{"formula": "beta-N4Si3", "case": "Ag(Si) defect", "xc": "r²SCAN with HSE06 band edges", "remark": "less sure for a partly filled d or f shell; an unsure finite-size correction; the host's gap may be too narrow", "triple acceptor level (2−/3−) above E_v [eV]": 3.43, "triple acceptor level (2−/3−) below E_c [eV]": 2.33}